Crystal & Symmetry & Case & Method & Remark & Result \\
\hline
zincblende SiC & - & interstitial N (N_i), 3C polytype, charge 0, spin 1/2, about C2v symmetry, nucleus: Si with 4 C at 1.79 to 1.90 Å, 1.79 Å from the atom with the most spin, mean of 2 alike & DD-PBE0 on HSE06 geometries & - & net spin within the atom's Voronoi cell 0.011 electrons \\
monoclinic HfO2 & P21/c & Ti on Hf's site next to a vacancy of O, charge -1, spin 1/2, on the O site with 3 Hf at a mean 2.08 Å, about C1 symmetry, nucleus: Hf with 7 O at 2.05 to 2.24 Å, 3.55 Å from the atom with the most spin & DFT-HSE06 & - & net spin within the atom's Voronoi cell 0.002 electrons; integrated d spin density inside the atomic PAW sphere 0.002 electrons \\
diamond cubic Si & Fd-3m, cubic & interstitial Os (Os_i), charge +1, spin 1/2, about D2d symmetry, nucleus: Si with 4 Si at 2.35 Å, 5.95 Å from the atom with the most spin, mean of 4 alike & r²SCAN on HSE06 geometries & sensitive to the k-mesh & net spin within the atom's Voronoi cell 0.009 electrons \\
beta-Si3N4 & - & defect pair of a C atom occupying a Si lattice site and interstitial H (C_Si–H_i), charge 0, spin 1/2, about Cs symmetry, nucleus: Si with 4 N at 1.72 to 1.80 Å, 2.93 Å from the atom with the most spin, mean of 2 alike & r²SCAN on HSE06 geometries & this charge is never the stable one & net spin within the atom's Voronoi cell 0.024 electrons \\
low quartz (SiO2) & - & Se atom occupying an O lattice site (Se_O), charge +1, spin 1/2, about C1 symmetry, nucleus: Si with 3 O at 1.58 to 1.59 Å and 1 Se at 2.28 Å, 2.28 Å from the atom with the most spin, mean of 2 alike & PBEsol on HSE06 geometries & - & net spin within the atom's Voronoi cell 0.001 electrons \\